Calculated properties

PBE+D3(BJ) predicts that rhombohedral Al$_2$NP in R3m, rhombohedral has a K$_0$ of 116 GPa.
MACE-MPA-0 (machine-learned potential) gives rhombohedral ordered AlAs$_{0.5}$Sb$_{0.5}$ in R3m, rhombohedral a K$_0$ of 61 GPa.
SevenNet-l3i5 (machine-learned potential) predicts that monoclinic ordered Mg$_{0.5}$Zn$_{0.5}$GeO$_3$ in C2/c, monoclinic has a K$_0$ of 61 GPa.
PET-MAD-S 1.6 (machine-learned potential) gives monoclinic Ta$_5$NbC$_3$ in Cm, monoclinic a K$_0$ of 246 GPa.
DFT (LDA) gives cubic WS$_3$ in Pm$\bar{3}$m, cubic a K$_0$ of 110 GPa.
DFT (r2SCAN) gives wurtzite GaN in P63mc a K$_0$ of 199 GPa. In the lab, GaN (P63mc) shows a bulk modulus of 188 GPa (hexagonal).
PET-OMat-S (machine-learned potential) predicts that trigonal NbMoN$_2$ in P$\bar{3}$m1, trigonal has a K$_0$ of 320 GPa.
DFT (LDA) gives hexagonal B$_2$NP in P$\bar{6}$m2, hexagonal a K$_0$ of 98 GPa.
rSCAN predicts that body-centered cubic Ta has a K$_0$ of 203 GPa. Experiment gives Ta (Im-3m) a bulk modulus of 200 GPa (bcc).
PET-OMat-S (machine-learned potential) gives trigonal InGa$_2$Sb$_3$ in P3m1, trigonal a K$_0$ of 40 GPa.
DFT-PBEsol predicts that Rh has a K$_0$ of 298 GPa. Experiment gives it a bulk modulus of 280.1 GPa (fcc).
DFT-PBEsol gives rutile GeO$_2$ in P4$_2$/mnm, tetragonal (remark: doubtful) a K$_0$ of 242 GPa. As measured, it has a bulk modulus of 258 GPa (rutile, K' fixed at 7).